diamond cubic Si (Fd-3m), Bi on Si's site next to interstitial Si, charge 0, spin 1/2, about Cs symmetry, nucleus: Bi with 5 Si at 2.53 to 3.06 Å, part of the defect and with the most spin by r2SCAN on HSE06 geometries (remark: the isotropic part lacks core polarization) => isotropic ²⁰⁹Bi hyperfine coupling a -1043 MHz, axial ²⁰⁹Bi hyperfine coupling b (A∥ = a + 2b) 440 MHz